Computed values

bare monoclinic HfO2(001), surface Hf atom (bonded to 6 O, and to Cl of the adsorbate; 1.0 Å below the adsorbate-free surface's top heavy atom) beside reacted TaCl5 (split into Cl4Ta (on Hf and O) and Cl (on Hf)), coverage 0.95 per nm² / HSE06 ΔSCF on r2SCAN+rVV10 geometries (remark: its lab check passed, but had no case like this; the surface is metastable, as it has a lower form; its calibration, in a metal, may not carry over; other products may be lower; less sure for a transition metal in a compound) / Hf 4f7/2 core ionization energy (relative to the vacuum level of the surface with no adsorbate, calibrated using one experimental peak): 22.45 eV